Calculated properties

Formula & Space group & Theory & Remark & Result \\
\hline
HfPd$_{3}$Si$_{5}$ & Imm2 & MACE-MPA-0 (machine-learned potential) & - & frequency of the lowest Γ-point optical mode (negative values denote imaginary frequencies) 40.81 cm⁻¹ \\
Sn$_{2}$Te$_{5}$ & C2/m & PET-MAD-S 1.6 (machine-learned potential) & - & frequency of the lowest Γ-point optical mode (negative values denote imaginary frequencies) 25.07 cm⁻¹ \\
RuPtAgAl & F-43m & HSE06 & doubtful & frequency of the lowest Γ-point optical mode (negative values denote imaginary frequencies) 121.4 cm⁻¹ \\
CaZrIrAl & F-43m & PBEsol & - & frequency of the lowest Γ-point optical mode (negative values denote imaginary frequencies) 137.3 cm⁻¹; birefringence Δn (n$_{e}$ − n$_{o}$) 0.000 \\